According to r2SCAN, BeSiN$_{2}$ (beryllium silicon nitride) in Pmc2$_{1}$, orthorhombic has a formation energy with respect to competing phases of -139 meV per atom.
According to r2SCAN, InGe$_{2}$ in P-3m1, trigonal has a mass density of 5.83 g cm⁻³, a cohesive energy E$_{c}$ of 3.38 eV per atom and an electronic density of states at the Fermi level N(E$_{F}$) of 0.15 per eV per atom.
At the r2SCAN level, a (111) slab of carbon dioxide phase I shows an ionisation energy of 9.27 eV.
According to r2SCAN+rVV10, alpha-GeSe in Pnma has a mass density of 5.37 g cm⁻³ and a cohesive energy E$_{c}$ of 3.60 eV per atom. As measured, GeSe (Pnma) has a density of 5.52 g/cm³ (orthorhombic) and a cohesive energy of 642 kJ/mol, or 3.33 eV per atom (heats of formation).
At the r2SCAN+D4 level, Bi$_{2}$Se$_{5}$ in Pmmn, orthorhombic shows an average volume per atom of 32.5 Å^3/atom.
According to r2SCAN+rVV10, Y₂ZrGeSe₆ in P2/c has a calculated bandgap of 0.83 eV.
At the HSE06 level, Sr2CoPdO4 in I4/mmm shows a calculated bandgap of 2.54 eV.
At the r2SCAN+rVV10 level, KNbSe$_{2}$ in P2$_{1}$/m, monoclinic shows a calculated bandgap of 0.00 eV.
At the r2SCAN level, a (211) slab of gamma-copper(I) bromide in F-43m, cubic shows a surface energy of 0.12 J/m².
At the r2SCAN level, DyMn$_{2}$Co$_{3}$ in P6/mmm, hexagonal (remark: 4f moments left out) shows a net spin moment of 1.86 μ_B/atom.
According to PBEsol, the (10-11) surface of ZrTiVMn3 in P63mc (no spin) has a surface energy of 2.99 J/m².
At the r2SCAN+rVV10 level, a (11-20) slab of AgCdTeI in P3m1, trigonal shows a surface energy of 0.27 J/m².
According to r2SCAN, YCu$_{3}$Ge$_{2}$ in P4/nmm, tetragonal has an average volume per atom of 15.8 Å^3/atom.
According to HSE06, LiBa$_{2}$BrO$_{6}$ in Fm-3m, cubic has a calculated smallest direct band-gap energy E$_{g}$,dir of 2.52 eV.
According to r2SCAN+rVV10, LaLuTe$_{3}$ in P4/mmm, tetragonal has an average volume per atom of 32.8 Å^3/atom.
At the HSE06 level, BeB$_{9}$O$_{13}$(OH)$_{3}$ in P1, triclinic shows a calculated smallest direct band-gap energy E$_{g}$,dir of 9.47 eV.